Computed values

LiOsPt [P3m1]; r2SCAN meta-GGA; bulk resistivity at room temperature: 7.7 μΩ-cm
hexagonal MgTi4GeN4 [P6_3/mmc, #194]; r2SCAN meta-GGA; bulk resistivity at room temperature: 211.2 μΩ-cm
hexagonal PrNiZnAl3 [P-6m2, #187]; r2SCAN meta-GGA; bulk resistivity at room temperature: 29.3 μΩ-cm
Ti4GeB4N [P63/mmc]; DFT (PBEsol); bulk resistivity at room temperature: 35.7 μΩ-cm
La2Cu3Ga5 [P4mm]; r2SCAN meta-GGA; bulk resistivity at room temperature: 22.3 μΩ-cm
tetragonal HfGeAs [P4/nmm, #129]; r2SCAN meta-GGA; bulk resistivity at room temperature: 20.1 μΩ-cm
tetragonal Dy2Ni2Pb [P4/mbm, #127]; r2SCAN meta-GGA; bulk resistivity at room temperature: 27.2 μΩ-cm
HoNiC2 [Amm2]; r2SCAN meta-GGA; bulk resistivity at room temperature: 73.1 μΩ-cm